Computed values

compound & symmetry & system & theory & remark & result \\
\hline
Ca-doped rutile TiO$_2$ with 1 Ca replacing Ti and 2 interstitial H per 16 formula units & - & lowest in energy of the arrangements tried, relaxed to σ$_{ij}$ = 0, P1 space group, indexed on the ideal rutile cell with a ≤ b & r2SCAN+rVV10 & this method missed its lab check; the rutile cell can't hold a distortion that may lower it; undoped rutile TiO2 comes out much too soft & soft TO mode frequency for E ∥ a 83 cm^-1; ω$_{soft}$ (E ∥ b) 161 cm^-1; soft-mode frequency along the c axis 86 cm^-1; proportion of the ionic dielectric response along a arising from the soft phonon 0.13; ratio of the soft-mode dielectric strength to the ionic permittivity along b 0.10; fraction of the c-axis ionic permittivity due to the soft mode 0.11 \\
Ni2Al3 & P-3m1 & Co on Al's site, the 1a Al site & r2SCAN & not checked against measurements & relative formation energy of Co (most stable site = 0) under extreme Ni-rich conditions, at which a native defect forms at no energy cost 1.66 eV; relative formation energy of Co (most stable site = 0) under extreme Al-rich conditions, at which a native defect forms at no energy cost 2.86 eV; ΔE$_f$ relative to the most stable Co site (midpoint chemical potentials) 2.04 eV \\